polar orthorhombic (Pca21) ZrO<sub>2</sub> with N on 3.12% of the anion sites and compensating vacancies on 1.56% of the O sites (clamping: polar-phase (111) plane at -2% biaxial strain, orientation: lowest in energy for this phase, cell: Zr<sub>32</sub>O<sub>61</sub>N<sub>2</sub>) was studied in HSE06 on r²SCAN+rVV10 geometries (remark: not checked against measurements), where its calculated band gap (counting any defect levels) equals 4.75 eV.

HfO<sub>2</sub>:Ti (Pca2₁, Ti on 6.25% of cation sites) ((001) film, equibiaxial strain 0%, one SQS realization, cell contents Hf<sub>30</sub>Ti<sub>2</sub>O<sub>64</sub>) was studied in HSE06 on r²SCAN+rVV10 geometries (remark: not checked against measurements), where its calculated band gap (counting any defect levels) equals 4.67 eV.

antipolar orthorhombic Pbca Hf<sub>0.25</sub>Zr<sub>0.75</sub>O<sub>2</sub> with a gallium cation fraction of 12.5% and a compensating oxygen-vacancy concentration of 3.12% of O sites (fully relaxed, single Zr<sub>21</sub>Hf<sub>7</sub>Ga<sub>4</sub>O<sub>62</sub> SQS) was studied in HSE06 on r²SCAN+rVV10 geometries (remark: not checked against measurements), where its calculated band gap (counting any defect levels) equals 5.35 eV.

Within DFT (LDA), ZrO<sub>2</sub>:Sn (Pca2₁, Sn on 6.25% of cation sites) ((001) film, equibiaxial strain 0%, one SQS realization, cell contents Zr<sub>30</sub>Sn<sub>2</sub>O<sub>64</sub>) (remark: not checked against measurements) is found to have a calculated band gap (counting any defect levels) of 3.61 eV.

tetragonal (P42/nmc) ZrO2 with Pr on 18.8% of the cation sites and compensating vacancies on 4.69% of the O sites (stress-free, one quasi-random Zr26Pr6O61 cell) was studied in r²SCAN+rVV10 (remark: not checked against measurements; the tetragonal cell is distorted, and is tetragonal only on average; nearer to cubic than to tetragonal; 4f levels left out), where its calculated band gap (counting any defect levels) equals 4.09 eV.

Within HSE06 on r²SCAN+rVV10 geometries, a MoS<sub>2</sub> multilayer of 6 layers stacked AbA CaC AbA BcB AbA BcB (registry given bottom first, anions in caps) (remark: not checked against measurements) is found to have a calculated band gap of 1.45 eV.

monoclinic (P21/c) ZrO2 with Tm on 12.5% of the cation sites and compensating vacancies on 3.12% of the O sites (stress-free, one quasi-random Zr28Tm4O62 cell) was studied in HSE06 on r²SCAN+rVV10 geometries (remark: not checked against measurements; 4f levels left out), where its calculated band gap (counting any defect levels) equals 5.21 eV.

an antiparallel bilayer of Bi2SeTe2 in AbCaB CbAcB stacking (registry given bottom first, anions in caps) was studied in r²SCAN+rVV10 (remark: not checked against measurements), where its calculated band gap equals 0.87 eV.